compound  space group  case  method  DOS within ~0.4 eV of EF [states/eV per atom]
Mo3SnS8  Imm2, no. 44  +0.75% biaxial strain in the (010) plane  GFN1-xTB (tight binding)  0.196